Calculated properties

GAM gives Hf substituting for Zr (Hf_Zr) in ZrNb3Fe8 (R3m) (substituted fraction x = 1/4) a density of states within about 0.4 eV of the Fermi level of 0.983 states/eV per atom, a spin polarisation near the Fermi level of 23.87 %, a net spin moment of the cell of 69.91 μB and a largest spin moment on one atom of 2.506 μB.
LDA predicts that Ca6Cu2Au (P-31m) has a density of states within about 0.4 eV of the Fermi level of 0.664 states/eV per atom.
HISS gives Ni substituting for Au (Ni_Au) in Y2IrAuC (P4/mmm) (x_Ni = 25%) a density of states within about 0.4 eV of the Fermi level of 0.280 states/eV per atom.
HISS gives a neutral Ge-on-Cu antisite (5-fold site) in La2PdCu3Ge4 (P-4m2) (30-atom cell) a density of states within about 0.4 eV of the Fermi level of 0.290 states/eV per atom.